Q: What does LDA give for Ag3LiK4Se4 (I-42m, #121)?
A: The mean atomic volume is 23 Å3/atom.